Calculated properties

amorphous SiO2 with 4.1 OH/nm², reaction O-H* + Si(OH)(OtBu)3 → O-Si(OH)(OtBu)2* + tBuOH (Si(OH)(OtBu)3 = tris(tert-butoxy)(hydroxy)silane), 1.45 nm² cell, gas at 10 Pa by transition-state theory on ωB97M-V//r²SCAN+rVV10 (remark: r2SCAN+rVV10 missed its lab check on sticking probabilities; one patch of a glass that a learned potential made; the slab has a lower form; with estimated vibrations) → decadic logarithm of the rate coefficient in s⁻¹ for reaction out of the adsorbed state at 250 °C -2.2
amorphous HfO2 with 6.7 OH/nm², reaction Hf(NMe2)4 → HfC8H24N4(H)* (in which the surface's O-H bond parts, with what it took from the surface in brackets; Hf(NMe2)4 = tetrakis(dimethylamido)hafnium) at a full inhibitor layer of bis(dimethylamino)dimethylsilane (bound by SiMe2(NMe2)2 + H* → SiC4H12N* + C2H7N; 1.7 per nm²), less one molecule per cell,, 1.19 nm² cell, gas at 10 Pa by transition-state theory on ωB97M-V//r²SCAN+rVV10 (remark: not checked against measurements; one patch of a glass that a learned potential made; other bonds change too; with estimated vibrations) → decadic logarithm of the rate coefficient in s⁻¹ for reaction out of the adsorbed state at 250 °C 9.8
bare TiN(100), reaction [C4H12NSi]* + Mo(NMe2)4 → NMe2* + [C4H12NSi]Mo(NMe2)3* (Mo(NMe2)4 = tetrakis(dimethylamido)molybdenum) at a full inhibitor layer of bis(dimethylamino)dimethylsilane (bound by SiMe2(NMe2)2 → SiC4H12N* + C2H6N*; 1.1 per nm²), less one molecule per cell,, 1.78 nm² cell, gas at 10 Pa by transition-state theory on rev-vdW-DF2//r²SCAN+rVV10 (remark: not checked against measurements; from a constrained structure, not a true saddle; with estimated vibrations) → decadic logarithm of the rate coefficient in s⁻¹ for reaction out of the adsorbed state at 250 °C -42.7
amorphous Al2O3 with 7.2 OH/nm², reaction Mo(CO)6 → Mo(CO)5* + CO at a full inhibitor layer of methanethiol (bound by MeSH + OH* → CH3S* + H2O; 4.5 per nm²), 1.11 nm² cell, gas at 10 Pa by transition-state theory on optB88-vdW//r²SCAN+rVV10 (remark: not checked against measurements; from a constrained structure, not a true saddle; one patch of a glass that a learned potential made; the slab has a lower form; with estimated vibrations) → decadic logarithm of the rate coefficient in s⁻¹ for reaction out of the adsorbed state at 250 °C -13.1
bare Mo(110), reaction MoCp2H2 → C10H11Mo* + H* (by C-H scission; MoCp2H2 = bis(cyclopentadienyl)dihydridomolybdenum) at a full inhibitor layer of acetic acid (bound by AcOH → C2H3O* + O* + ½ H2; 3.9 per nm²), less one molecule per cell,, 1.54 nm² cell, gas at 10 Pa by transition-state theory on rev-vdW-DF2//r²SCAN+rVV10 (remark: not checked against measurements; the inhibitors move aside, over an unknown barrier; with estimated vibrations) → decadic logarithm of the rate coefficient in s⁻¹ for reaction out of the adsorbed state at 250 °C -1.1
amorphous Si3N4 surface with 4.3 NH2 nm⁻² and 4.3 NH nm⁻², reaction N-H* + MoO2Cl2 → N-MoO2Cl* + HCl at a full inhibitor layer of 1,2-ethanedithiol (bound by ethanedithiol + NH2* → C2H5S2* + NH3; 3.4 per nm²), 1.16 nm² cell, gas at 10 Pa by transition-state theory on optB88-vdW//r²SCAN+rVV10 (remark: not checked against measurements; its edge-sharing tetrahedra may be unusually reactive; one patch of a glass that a learned potential made; the reference layer relaxed to a lower form; the slab has a lower form; with estimated vibrations) → decadic logarithm of the rate coefficient in s⁻¹ for reaction out of the adsorbed state at 400 °C 3.3
clean W(110), reaction Hf(MeCp)2Me(OMe) → Hf(MeCp)2(OMe)* + Me* (Hf(MeCp)2Me(OMe) = methoxo(methyl)bis(methylcyclopentadienyl)hafnium) at a full inhibitor layer of acetylacetone (enol) (bound by Hacac → C5H7O2* + ½ H2; 2.7 per nm²), 1.48 nm² cell, gas at 10 Pa by transition-state theory on optB88-vdW//r²SCAN+rVV10 (remark: not checked against measurements; a higher saddle may lie on the way; from a constrained structure, not a true saddle; the inhibitors move aside, over an unknown barrier; with estimated vibrations) → decadic logarithm of the rate coefficient in s⁻¹ for reaction out of the adsorbed state at 250 °C -16.0
clean Cu(111), reaction Hf(NEtMe)4 → Hf(NEtMe)3* + NEtMe* (Hf(NEtMe)4 = tetrakis(ethylmethylamido)hafnium) at a full inhibitor layer of ethanol (bound by EtOH → C2H5O* + ½ H2; 4.7 per nm²), 1.48 nm² cell, gas at 10 Pa by transition-state theory on optB88-vdW//r²SCAN+rVV10 (remark: not checked against measurements; from a constrained structure, not a true saddle; the inhibitors move aside, over an unknown barrier; with estimated vibrations) → decadic logarithm of the rate coefficient in s⁻¹ for reaction out of the adsorbed state at 250 °C 2.0
amorphous TiO2 with 4.1 OH/nm², reaction HfCl4 → HfCl4* (between the inhibitors) at a full inhibitor layer of trimethoxy(propyl)silane (bound by Si(nPr)(OMe)3 + H* → SiC5H13O2* + CH4O; 2.0 per nm²), 1.46 nm² cell, gas at 10 Pa by transition-state theory on rev-vdW-DF2//r²SCAN+rVV10 (remark: not checked against measurements; from a constrained structure, not a true saddle; one patch of a glass that a learned potential made; the top may be a constrained point on the way into the layer; with estimated vibrations) → decadic logarithm of the rate coefficient in s⁻¹ for reaction out of the adsorbed state at 250 °C 4.1
bare Ru(0001), reaction [C5H14NSi]* + Ta(NMe2)5 → NMe2* + [C5H14NSi]Ta(NMe2)4* (Ta(NMe2)5 = pentakis(dimethylamido)tantalum) at a full inhibitor layer of (dimethylamino)trimethylsilane (bound by SiMe3(NMe2) → SiC5H14N* + ½ H2; 1.9 per nm²), 1.57 nm² cell, gas at 10 Pa by transition-state theory on rev-vdW-DF2//r²SCAN+rVV10 (remark: not checked against measurements; from a constrained structure, not a true saddle; with estimated vibrations) → decadic logarithm of the rate coefficient in s⁻¹ for reaction out of the adsorbed state at 250 °C -22.5
amorphous MoO3 with 4.1 OH per nm² (a model of molybdenum's native oxide), reaction MoCl5 → MoCl4* + Cl* at a full inhibitor layer of aniline (bound by aniline + OH* → C6H6N* + H2O; 2.7 per nm²), less one molecule per cell,, 1.46 nm² cell, gas at 10 Pa by transition-state theory on HSE06-D3(BJ)//r²SCAN+rVV10 (remark: not checked against measurements; a structure isn't fully relaxed; from a constrained structure, not a true saddle; one patch of a glass that a learned potential made; with estimated vibrations) → decadic logarithm of the rate coefficient in s⁻¹ for reaction out of the adsorbed state at 400 °C 4.8